Simulation summary

cubic BaSnO3 in Pm-3m, Lu substituting for Sn, 1 in 8 / PBEsol+D3(BJ) (remark: doubtful) / total magnetization of the cell: 0.005 μB / largest atomic spin magnetic moment: 0.000 μB
orthorhombic MgIrZn intermetallic in No. 74 / WC / electronic density of states near the Fermi level (within about 0.4 eV): 0.546 states/eV per atom
MgAgAs-type LuPtSb(110), 13.7 Å slab / HLE17 / work function Φ: 4.00 eV
monoclinic CdCu2S3SiTe in No. 8, substitutional Bi on the S site (BiS) (site 1 of 2), substituted fraction x = 1/12 / PBEsol+D3 (remark: doubtful) / total magnetization of the cell: 0.015 μB / largest atomic spin magnetic moment: 0.002 μB
orthorhombic Ag2In intermetallic in No. 62, (001) facet, 13.2 Å slab / DFT-HSE06 / theoretical E_gap: 0.00 eV
tetragonal CaHf2Ir2 intermetallic in No. 139 / DFT-r2SCAN / electronic density of states near the Fermi level (within about 0.2 eV): 0.643 states/eV per atom
tetragonal ordered Mg0.5Zn0.5La in No. 123, substitutional Zr on the La site (ZrLa), substituted fraction x = 1/16 / DFT-r2SCAN / substitution energy E_sub: 0.90 eV
orthorhombic As4Sc5Se(010) in No. 71, 10.8 Å slab / rev-vdW-DF2 (remark: doubtful: it includes the strain energy of another functional's geometry) / surface energy per unit area: 0.83 J/m2